Calculated properties

KNa2ScCl6 (space group R3); r2SCAN+rVV10; splitting of the top two valence bands: 0.00 eV
In2GaAlTe4 (space group C2); r2SCAN+rVV10; splitting of the top two valence bands: 0.09 eV
NaPtPS4 (space group I4/mcm); DFT (r2SCAN); splitting of the top two valence bands: 0.43 eV
LiAl(SeO4)2 (space group C2/m); DFT (r2SCAN); splitting of the top two valence bands: 0.38 eV